PtSrSi3 (I4mm) was studied in DFT-r2SCAN, where its calculated band-gap energy equals 0.00 eV. Within DFT-HSE06, MgGeSiO5 (C2/c) is found to have a calculated minimum vertical gap between the valence and conduction bands of 6.03 eV and a density of 4.01 g/cm3. Within DFT-r2SCAN, SmBN2 (R-3m) is found to have a density of 5.16 g/cm3 and an energy above the lowest-energy combination of other phases of 84 meV atom⁻¹. Experimentally, SmBN2 (monoclinic) has a density of 6.7 g/cm³ (X-ray density). Within r2SCAN+rVV10, ZrI2Cl (Cmcm) is found to have a ΔH_f of -1.44 eV per atom. Within DFT-r2SCAN, Cs2InSbCl6 (Fm-3m) is found to have an electron effective mass of 0.39 m₀. LaCaBaH7 (P3m1) was studied in DFT-r2SCAN, where its volume equals 14.4 Å^3/atom. Li2YInO4 (I-4m2) was studied in DD-r2SCANH with spin-orbit coupling, where its difference between the lowest direct and fundamental band gaps (E_dir − E_g) in DD-r2SCANH equals 0.62 eV. SnPb2F6 (Pnma) was studied in r2SCAN, of the electrons alone, at long wavelengths, where its birefringence Δn equals 0.046 and its optical refractive index equals 1.868.